Calculated properties

Within HSE06 hybrid DFT, a neutral Si vacancy in Ca2PtSi [R3m] (28-atom cell) is found to have a D(E) averaged from about 0.4 eV below to about 0.4 eV above E_F of 0.503 states/eV per atom. Cd substituting for Ge in MnGaGe [P4/nmm] (1 in 8) was studied in r2SCAN meta-GGA (remark: doubtful: it includes the strain energy of another functional's geometry), where its substitution energy E_sub equals 0.76 eV. Within TM, the (10-10) Rb2AgCoCl6 surface [P-3m1] (17.8 Å thick film) is found to have a valence band maximum below the vacuum level of 4.98 eV. the (100) U2W surface [I4/mmm] (6.8 Å thick film) was studied in GGA-PBEsol, where its surface energy γ equals 2.41 J m⁻². Within HSE06 hybrid DFT, the (001) Ag8Al surface [I4/mmm] (6.1 Å thick film) is found to have a calculated energy band gap of 0.00 eV. Within HSE06 hybrid DFT, the S_O defect (site 1 of 2) in Ni2InTaO6 [R3] (1 in every 24 substituted) is found to have a calculated widest band gap in the vicinity of the Fermi level of 3.745 eV, a calculated gap between the highest occupied and lowest unoccupied levels of 3.745 eV, a net spin magnetic moment per cell of 0.000 μ_B and a largest single-site spin moment (m_max) of 1.734 μ_B. ordered CrTa0.5Nb0.5C2 [R-3m] was studied in HISS, where its calculated energy band gap equals 0.00 eV. Se substituting for P in GaBP2 [P-4m2] (1 in 16) was studied in SCAN+rVV10, where its calculated widest band gap in the vicinity of the Fermi level equals 0.613 eV and its calculated gap between the highest occupied and lowest unoccupied levels equals 0.000 eV. Ni6CuAl5 [Immm] was studied in DFT-LDA (remark: doubtful: it includes the strain energy of another functional's geometry), where its E_f equals -0.59 eV atom⁻¹. Within GGA-PBEsol, As substituting for N (site 3 of 4) in In5GaN4Sb2 [Cm] (25% As) is found to have a D(E) averaged from about 0.4 eV below to about 0.4 eV above E_F of 0.210 states/eV per atom. Co2Cu5 [R-3m] was studied in MACE-MPA-0 (machine-learned potential), where its lowest q = 0 optical phonon frequency ν_opt (minus sign if imaginary) equals 48.51 cm⁻¹. Within SCAN, the V_P^{0} defect (site 2 of 2) in Al4NP2As [Pmm2] (32-atom supercell) is found to have a net spin magnetic moment per cell of 1 μ_B and a largest single-site spin moment (m_max) of 0.031 μ_B.